rock salt lanthanum monoselenide (No. 225)
functional: DFT (LDA)
mean density of states in a window of roughly ±0.4 eV centred on EF: 0.519 states/eV per atom

WTiZrSnS8 (P-1)
functional: SG4
mean density of states in a window of roughly ±0.4 eV centred on EF: 0.354 states/eV per atom

AlCoRhNi (Pmmm)
functional: rVV10
mean density of states in a window of roughly ±0.4 eV centred on EF: 1.295 states/eV per atom
spin polarization near the Fermi level: -45.12 %
maximum atom-resolved spin moment: 1.531 μ_B

BaPtSi3 (No. 107)
functional: DFT-PBEsol
mean density of states in a window of roughly ±0.4 eV centred on EF: 0.323 states/eV per atom
frequency of the highest optical mode at Γ in the computed cell: 351.8 cm⁻¹

Ta5W (No. 12)
functional: DFT (r2SCAN)
mean density of states in a window of roughly ±0.4 eV centred on EF: 1.089 states/eV per atom

V2Nb2MoWP6 (R3)
functional: DFT-PBEsol
mean density of states in a window of roughly ±0.4 eV centred on EF: 0.446 states/eV per atom
isotropic shear modulus μ (Hill approximation): 132.1 GPa
isotropic Young's modulus in the Voigt–Reuss–Hill (VRH) scheme: 327.3 GPa
C11: 308.7 GPa
C12: 108.4 GPa
C13: 167.3 GPa

In3B4P6As (No. 160)
functional: DFT (LDA)
mean density of states in a window of roughly ±0.4 eV centred on EF: 0.146 states/eV per atom

Ta2NbSn3Se6 (No. 189)
functional: HSE12s
remark: doubtful: the k-mesh, or the interpolation on it, may be too coarse
mean density of states in a window of roughly ±0.4 eV centred on EF: 0.350 states/eV per atom

LuScIn2 (No. 123)
functional: optPBE-vdW
mean density of states in a window of roughly ±0.4 eV centred on EF: 0.833 states/eV per atom
mixing energy relative to ScIn and LuIn in the P4/mmm structure: 7.462 meV atom⁻¹

MnPt2Ni9 (No. 164)
functional: DFT (r2SCAN)
mean density of states in a window of roughly ±0.4 eV centred on EF: 0.826 states/eV per atom
spin polarization near the Fermi level: -60.29 %
frequency of the highest optical mode at Γ in the computed cell: 283.8 cm⁻¹
maximum atom-resolved spin moment: 3.806 μ_B
mixing energy relative to MnNi3 and PtNi3 in the Pm-3m structure: -4.402 meV atom⁻¹

half-Heusler HfRuSb
functional: DFT (r2SCAN)
mean density of states in a window of roughly ±0.4 eV centred on EF: 0.994 states/eV per atom

Ba3La3AlGa2Si3 (No. 5), at the lattice parameters of Ca3La3AlGa2Si3
functional: rVV10
mean density of states in a window of roughly ±0.4 eV centred on EF: 0.700 states/eV per atom

HfScB4 (No. 191), (2,2) superlattice
functional: r2SCAN+rVV10
mean density of states in a window of roughly ±0.4 eV centred on EF: 0.188 states/eV per atom

Ru2CuPtO8 (No. 71)
functional: r2SCAN-L
mean density of states in a window of roughly ±0.4 eV centred on EF: 0.639 states/eV per atom

Ta2Mo2S7Se (No. 156)
functional: optB86b-vdW
mean density of states in a window of roughly ±0.4 eV centred on EF: 0.494 states/eV per atom

W2Ta2Si7Ge (No. 107)
functional: AM05
mean density of states in a window of roughly ±0.4 eV centred on EF: 0.226 states/eV per atom